First-principles data

| formula | case | theory | remark | result |
|---|---|---|---|---|
| hydroxylated (-111) face of monoclinic-phase HfO2 bearing 2.3 terminal and 2.3 bridging OH groups per square nanometer | surface Hf atom (bonded to 6 O, and to O of the adsorbate; 1.9 Å below the adsorbate-free surface's top heavy atom; one of 2 alike) beside the adsorbed product of the step Cr(CO)6 → Cr(CO)5* + CO, at a coverage of 0.76/nm² | r²SCAN on r²SCAN+rVV10 geometries | the product may have lower forms; less sure, as electrons probably drifted into a level that the hole pulls down | q_Bader(Hf) with the core hole (hole charge included) 2.79 e |
| rhombohedral perovskite lanthanum aluminate | defect pair of a strontium dopant on a lanthanum site and a hafnium dopant on an aluminum site (Sr_{La}–Hf_{Al}), charge 0, atom: Hf with 6 O at 2.00 to 2.03 Å, part of the defect | DFT-r2SCAN | - | net Bader charge on Hf in the ground state 2.52 e |